formula  space group  system  method  remark  T_N from exchange constants fitted to HSE06 energies of spin configurations [K]
FeAgRbF6  Imma  couplings: orders-hse06, transition: Néel, kelvin: 300  HSE06 fit to orders, Monte Carlo  classical, and 901 K with the quantum factor  350